DFT results

At the HSE06-D3(BJ)//r2SCAN+rVV10 level, the ligand transfer F* + TiCl4 → Cl* + TiFCl3, which hands Cl to a top Sc atom (originally bonded to 5 F; already with 2 Cl in place of as many F) on ScF3(100) slab at its fivefold-coordinated site (lateral cell area of 1.62 nm²) (remark: not checked against measurements) shows a pre-reaction adsorption energy, negative for a bound state of -1.25 eV.
At the HISS level, a near-interface V_O–H defect in the Al2O3/In0.5Ga0.5As(110) stack (on the amorphous Al2O3 side, 0.3 Å from interface 1 between Al2O3 and the top (110) face of In0.5Ga0.5As) (remark: one site in one model; includes a wider rearrangement of the stack; the carrier is trapped on other atoms nearby; the passivant doesn't stay bonded at the defect; its depth differs with its charge; not checked against measurements) shows an Eb(H) at constant q = +1 (vs. free H atom, Eb > 0 means bound) of 3.08 eV and a binding energy relative to an isolated H atom (positive if bound) with the Fermi level at the valence band maximum of In0.5Ga0.5As of 3.08 eV.
At the HSE06 ΔSCF on r2SCAN+rVV10 geometries level, an F atom (bonded to Si of the surface; one of 2 alike) of reacted ClF3 (split into ClFO (with O from the slab, with no bond to the surface) and 2 × F (on Si)) on dehydrated amorphous SiO2 surface exposing strained silicon atoms and bearing 1.4 free OH groups per square nanometer (adsorbed at an areal density of 0.69/nm²) (remark: not checked against measurements; one small patch, and a learned potential made the glass; the surface is metastable, as it has a lower form; other products may be lower) shows a F 1s chemical shift referenced to gas-phase ClF3, mean of 3 F bonded to Cl of -0.68 eV.
At the DFT-r2SCAN level, substitutional Si on the C site near the SiO2/4H-SiC(1-100) interface (in 4H-SiC, 1.0 Å from interface 2, site coordinated by 4 Si) (remark: one site in one model; shallow levels aren't counted) shows a favored charge state with the Fermi energy at the 4H-SiC VBM of 1 e and a stable charge q for a Fermi energy at the 4H-SiC conduction-band edge of 0.00 e.
At the r2SCAN+rVV10 level, 1L-PtSe2 on polar 1L-In2Te3 (α-In2Se3 type) ((2×2)/(√3×√3)R30° supercell, polar layer strained to match, polarization pointing away from PtSe2 on its octahedral side) (remark: not checked against measurements) shows an energy of the PtSe2 conduction band minimum minus that of the polar layer of 0.521 eV and a lowest conduction-band energy of PtSe2 referred to the vacuum on the polar-layer side of the heterostructure of -3.289 eV.
According to DFT-PBEsol, the band of the bend of NH bonded to two Si (mixed with the antisymmetric Si-N stretch of NH bonded to two Si; the higher in wavenumber of 2 such; 2 modes per cell) at the reacting site after the step Mo(CO)6 → Mo(CO)5* + CO on β-Si3N4(0001) with 6.0 NH2/nm² and 6.0 NH/nm² (lateral cell size 1.5 nm²) (remark: such values missed their lab check in r2SCAN+rVV10; the product may have lower forms) has an ω_harm (intensity-weighted mean) of 1137 cm-1.
According to r2SCAN+rVV10 with HSE06 band edges, the point defect C_S in Ge4SeS3 (space group P-1, no. 2) (chemically ordered alloy, 2i position bonded to 3 germanium atoms at 2.43 Å on average, referenced to the pure elemental phases) (remark: not checked against measurements) has a formation energy ΔEf with the Fermi level at the center of the bandgap of 3.24 eV and a stable charge state q at midgap EF of -2 e.
At the DFT-HSE06 level, the Ti_Zr–F_O pair in monoclinic zirconium(IV) oxide (space group P21/c, no. 14) (charge -1, spin 1, on the O site with 3 Zr at a mean 2.09 Å, about C1 symmetry, nucleus: F with 2 Zr at 2.15 to 2.26 Å and 1 Ti at 2.20 Å, part of the defect, 2.2 Å from the atom with the most spin) (remark: in a test radical the isotropic part was over 25% off the all-electron value) shows a principal value of A(¹⁹F) with the smallest magnitude of 13.9 MHz, a principal fluorine-19 hyperfine coupling of intermediate magnitude of 24.0 MHz, a principal value of A(¹⁹F) with the largest magnitude of 26.4 MHz and a core-electron contribution A1c to the ¹⁹F Fermi contact term of -1.52 MHz.
According to DFT-r2SCAN, the Vac_N–Ca_Al pair in wurtzite aluminium nitride (space group P63mc, no. 186) (charge state -2) (remark: the vacancy's electrons may be shared out unevenly) has a Bader atomic charge at a single Al site (distance to defect centre: 2.2 Å) of 2.05 e, a Bader charge on a single Al atom at 2.3 Å from the defect centre, the lower of 2 distinct values there of 1.19 e, a net Bader charge of one aluminum atom located 2.3 Å from the center of the defect, for the higher-valued of 2 kinds of site there of 1.26 e, a mean Bader charge per atom for 3 N atoms lying 2.7 Å from the defect center of -2.32 e, a Bader atomic charge at a single N site (distance to defect centre: 2.9 Å) of -2.42 e and a Bader atomic charge at a single Al site (distance to defect centre: 2.9 Å) of 2.38 e.
At the PBEsol ΔSCF on r2SCAN geometries level, the point defect Sc_Al in rhombohedral lanthanum aluminium oxide (space group R-3c, no. 167) (charge 0, atom: Al with 6 O at 1.84 to 1.92 Å, 3.8 Å from the defect) (remark: such values missed their lab check, which had only other elements) shows an Al 2p core-level binding energy shift from the defect-free crystal of -0.14 eV.
According to rev-vdW-DF2, the reaction Zr(CH3O)(MeCp)2(CH3)* → Zr(cyclo[C(CH2)CHCHCHCH])(CH3O)(MeCp)(CH3)* + H* on Al-terminated D023-ZrAl3(110) (remark: this method missed its lab check) has an ETS − EIS, with the adsorbed reactant as initial state of 1.58 eV and a TS energy vs. gas-phase reactant of 0.27 eV.
At the HSE06 band edges on the r2SCAN+rVV10 line-up level, a zero-bias MIM junction of FE ZrO2(001) (Pca2_1) with W(110) on both sides (8 cation planes thick, bcc W strained to fit the film, abrupt single-domain model, polarization counted from cubic fluorite, with 1/2 O added and 1/2 H added for each outermost cation at its top interface, polarized toward the top interface) (remark: this method missed its lab check) shows an electron SBH at the interface on the tail side of the polarization vector of 1.96 eV, an n-type SBH (polarization into the interface) of 1.73 eV, a hole Schottky barrier height with polarization pointing away from the interface of 3.61 eV and a hole barrier height for polarization directed toward the interface of 3.83 eV.